Computed values

Cu$_6$PtO$_8$ (P$\bar{1}$), (1 0 1) surface plane by r²SCAN => surface energy 0.99 J/m²
CoGe$_2$ (I4/mcm), (1 1 0) surface plane by r²SCAN => surface energy 0.92 J/m²
Hf$_3$Te$_2$ (I4/mmm), (0 0 1) surface plane by r2SCAN+rVV10 => surface energy 0.23 J/m²
SrZnPF (P4/nmm), (1 0 3) surface plane by r²SCAN => surface energy 0.77 J/m²
Na$_2$HfTeO$_6$ (P2$_1$/c), (1 1 0) surface plane by r²SCAN => surface energy 1.36 J/m²
TiGeSb (P4/nmm), (113) surface by r²SCAN => surface energy 1.12 J/m²
TlScTe$_2$ (R$\bar{3}$m), (10$\bar{1}$4) surface plane by r2SCAN+rVV10 => surface energy 0.40 J/m²
YPt$_4$Zn (F$\bar{4}$3m), (2 1 0) surface plane by GGA-PBEsol => surface energy 1.70 J/m²
HfSnO$_4$ (P2$_1$2$_1$2), (1 0 2) surface plane by r²SCAN => surface energy 1.60 J/m²
Mg$_{11}$HfBeSi$_{11}$As$_{24}$ (P1), ($\bar{2}$ 2 1) surface plane by r²SCAN => surface energy 0.75 J/m²
BaSn2Bi (R-3m), (01-12) surface by r2SCAN+rVV10 => surface energy 0.58 J/m²
KNbTe$_2$ (Cm), (1 1 0) surface plane by r2SCAN+rVV10 (remark: may be polar) => surface energy 0.47 J/m²
LiHf$_2$ZrRu$_2$Ir$_3$Al$_2$Si (Imm2), (0 1 0) surface plane by r²SCAN (remark: may be polar) => surface energy 1.98 J/m²
NbGaAl (Imm2), (0 0 1) surface plane by r²SCAN => surface energy 1.18 J/m²
CuInHfS$_4$ (P4$_1$22), (2 1 1) surface plane by r2SCAN+rVV10 (remark: may be polar) => surface energy 0.79 J/m²
MgIn2Se4 (Fd-3m), (310) surface by r2SCAN+rVV10 => surface energy 0.56 J/m²
CsMgBi (P6$_3$/mmc), (10$\bar{1}$2) surface plane by r2SCAN+rVV10 => surface energy 0.41 J/m²
Ca$_{15}$Ti$_{15}$Tc$_2$O$_{48}$ (P1), (0 1 1) surface plane by r²SCAN => surface energy 1.30 J/m²
YNi$_3$B$_2$ (P6/mmm), (11$\bar{2}$2) surface plane, nonmagnetic calculation by r²SCAN => surface energy 1.80 J/m²
ZrCd (Cmcm), (0 1 0) surface plane by GGA-PBEsol => surface energy 0.85 J/m²
Pr4MgNi (F-43m), (111) surface, another cut, no spin by r²SCAN => surface energy 0.96 J/m²
Tl$_2$CS$_3$ (Cmcm), (3 1 1) surface plane by r2SCAN+rVV10 => surface energy 0.24 J/m²
InAl$_3$Sb$_4$ (Pmn2$_1$), (1 0 0) surface plane by r2SCAN+rVV10 => surface energy 0.63 J/m²
CuAlS$_2$ (P3m1), (10$\bar{1}$0) surface plane by r2SCAN+rVV10 (remark: may be polar) => surface energy 0.71 J/m²